{"formula": "Th4N4Cl3F", "sg": "Cm, No. 8", "xc": "GGA-PBEsol", "energy of formation [eV/atom]": -2.3}
{"formula": "Ca2ZnO2Br2", "sg": "C2/m", "xc": "r²SCAN", "energy of formation [eV/atom]": -2.4}
{"formula": "Hf2TiTe3H6", "sg": "Cm, No. 8", "xc": "PET-MAD-S 1.6 (machine-learned potential)", "energy of formation [eV/atom]": -0.5}
{"formula": "Hg2Zn2Se3S", "sg": "C2, No. 5", "xc": "GGA-PBEsol", "energy of formation [eV/atom]": -0.4}
{"formula": "YLu3Zr2P6", "sg": "Amm2", "xc": "r²SCAN", "energy of formation [eV/atom]": -1.7}
{"formula": "AgZnInSeS2", "sg": "P1, No. 1", "xc": "r²SCAN", "energy of formation [eV/atom]": -0.7}
{"formula": "Ti2NbN3", "sg": "Immm, No. 71", "xc": "rev-vdW-DF2", "energy of formation [eV/atom]": -1.7}
{"formula": "Ca2Al2O5", "sg": "Ima2", "xc": "HSE", "remark": "doubtful: it includes the strain energy of another functional's geometry", "energy of formation [eV/atom]": -3.1, "measured": "Ca2Al2O5 (phase not stated): formation enthalpy -707 kcal/mol, or -3.41 eV/atom (298 K)"}